Simulation summary

compound  system  functional  minimum bond length from adsorbed-species nickel to surface silicon [angstrom]  minimum bond length from adsorbed-species nitrogen to surface silicon [angstrom]  maximum Ni-N bond length within the adsorbate [angstrom]  maximum C-N bond length within the adsorbate [angstrom]  longest C–C bond in the adsorbed species [angstrom]
Ni(Me-amd)2 adsorbed on Ni/Si-terminated NiSi(111) precovered with 1.3 Me-amd per nm²  1.54 nm² cell, Me-amd: N,N'-dimethylacetamidinate  rev-vdW-DF2  2.19  1.82  1.99  1.47  1.52